First-principles data

Pb$_{2}$AgCuNi$_{4}$ (P2$_{1}$/m), superlattice with 2/2 periodicity | vdW-DF2 | density of states within about 0.4 eV of the Fermi level 0.604 states/eV per atom
GaZnPO (Pmc2$_{1}$) | GGA-PBEsol | density of states within about 0.4 eV of the Fermi level 0.137 states/eV per atom
RuSn2 (I4/mcm) | AM05 | density of states within about 0.4 eV of the Fermi level 0.688 states/eV per atom
Fe2GaGe (Fm-3m) | GGA-PBEsol | density of states within about 0.4 eV of the Fermi level 0.954 states/eV per atom | spin polarisation near the Fermi level -17.71 % | largest spin moment on one atom 0.167 μB
Bi$_{2}$InAu$_{3}$ (I4/mmm) | SG4 | density of states within about 0.4 eV of the Fermi level 0.497 states/eV per atom
AlNiRuCo (P4/nmm), superlattice with 1/1 periodicity | r2SCAN+SOC | density of states within about 0.4 eV of the Fermi level 0.853 states/eV per atom | largest spin moment on one atom 1.396 μB | largest orbital moment on one atom, in size 0.057 μB
Cr$_{5}$Mo (Cmmm) | GGA-PBEsol | density of states within about 0.4 eV of the Fermi level 0.792 states/eV per atom
Fe$_{7}$ZrHf (Cm), superlattice with 1/1 periodicity | r²SCAN | density of states within about 0.4 eV of the Fermi level 0.593 states/eV per atom | spin polarisation near the Fermi level -21.56 % | largest spin moment on one atom 2.546 μB
Ta2Pd (I4/mcm) | SCAN | density of states within about 0.4 eV of the Fermi level 0.788 states/eV per atom
Zr$_{2}$CN (Pmmm), superlattice with 3/3 periodicity | r²SCAN | density of states within about 0.4 eV of the Fermi level 0.261 states/eV per atom | shear modulus (Hill average) 179.6 GPa | Young's modulus (Hill average) 433.0 GPa | Poisson's ratio (Hill average) 0.205 | longitudinal speed of sound in a polycrystal 8.398 km/s | transverse speed of sound in a polycrystal 5.114 km/s
RuCoFeGe (P3m1), superlattice with 3/3 periodicity | r²SCAN | density of states within about 0.4 eV of the Fermi level 0.317 states/eV per atom | spin polarisation near the Fermi level 54.67 % | shear modulus (Hill average) 99.59 GPa | Young's modulus (Hill average) 260.3 GPa | largest spin moment on one atom 3.200 μB | Poisson's ratio (Hill average) 0.307
MnP-type IrSi (Pnma) | vdW-DF-cx | density of states within about 0.4 eV of the Fermi level 0.448 states/eV per atom
NiCoPt$_{6}$Fe$_{4}$ (P4/mmm), superlattice with 1/1 periodicity | v2-sregTM | density of states within about 0.4 eV of the Fermi level 0.843 states/eV per atom | spin polarisation near the Fermi level -46.94 % | largest spin moment on one atom 3.016 μB
AlMn$_{3}$Cr$_{2}$ (P4/mmm) | MS2 | density of states within about 0.4 eV of the Fermi level 0.537 states/eV per atom
IrSrO$_{3}$ (Cmcm) | HSEsol | density of states within about 0.4 eV of the Fermi level 0.127 states/eV per atom | spin polarisation near the Fermi level -91.67 % | largest spin moment on one atom 0.536 μB
Ni$_{2}$TeS$_{6}$ (P$\bar{3}$1m) | HSE | density of states within about 0.4 eV of the Fermi level 0.428 states/eV per atom
ordered NbSe$_{0.5}$S$_{0.5}$ (Pmm2), superlattice with 2/2 periodicity | r²SCAN | density of states within about 0.4 eV of the Fermi level 0.629 states/eV per atom
AuPd$_{2}$W (R$\bar{3}$m) | r²SCAN | density of states within about 0.4 eV of the Fermi level 0.700 states/eV per atom
CdTi2Si (R-3m) | r²SCAN | density of states within about 0.4 eV of the Fermi level 0.691 states/eV per atom
NiIrSc$_{2}$ (Fm$\bar{3}$m) | LDA | density of states within about 0.4 eV of the Fermi level 0.541 states/eV per atom
Ru$_{3}$Ir$_{3}$Nb$_{2}$ (P$\bar{6}$m2), superlattice with 1/1 periodicity | MVS | density of states within about 0.4 eV of the Fermi level 0.944 states/eV per atom
CdZnY$_{6}$N$_{2}$ (P4/mmm), superlattice with 1/1 periodicity | TPSS | density of states within about 0.4 eV of the Fermi level 0.936 states/eV per atom
IrNiTa$_{2}$P$_{2}$ (Pmn2$_{1}$), superlattice with 2/2 periodicity | LDA | density of states within about 0.4 eV of the Fermi level 0.543 states/eV per atom
L12 Pt3Sn (Pm-3m) | AM05 | density of states within about 0.4 eV of the Fermi level 0.344 states/eV per atom
Sn$_{2}$Co$_{4}$MnTi (P4/mmm), superlattice with 1/1 periodicity | SOGGA | density of states within about 0.4 eV of the Fermi level 0.518 states/eV per atom | spin polarisation near the Fermi level 25.37 % | largest spin moment on one atom 3.264 μB
Al6BiSbTe4 (No. 129), superlattice with 2/2 periodicity | GGA-PBEsol | density of states within about 0.4 eV of the Fermi level 0.350 states/eV per atom
C15 Co$_{2}$Ti (Fd$\bar{3}$m) | WC | density of states within about 0.4 eV of the Fermi level 1.418 states/eV per atom
ordered Zr$_{2}$Se$_{0.5}$S$_{0.5}$ (C2/m) | LDA | density of states within about 0.4 eV of the Fermi level 0.633 states/eV per atom
Hf$_{3}$Zr$_{3}$GeBi$_{2}$ (P$\bar{6}$), superlattice with 1/1 periodicity | r²SCAN | density of states within about 0.4 eV of the Fermi level 0.704 states/eV per atom
Cd$_{3}$CoMg$_{2}$ (R$\bar{3}$m) | r²SCAN | density of states within about 0.4 eV of the Fermi level 0.389 states/eV per atom | spin polarisation near the Fermi level -37.56 % | largest spin moment on one atom 1.847 μB
GaAlHgAgO$_{4}$ (P$\bar{6}$m2), superlattice with 2/2 periodicity | r²SCAN | density of states within about 0.4 eV of the Fermi level 0.285 states/eV per atom
Sc$_{3}$LaAs$_{4}$ (Cmmm) | rSCAN | density of states within about 0.4 eV of the Fermi level 0.121 states/eV per atom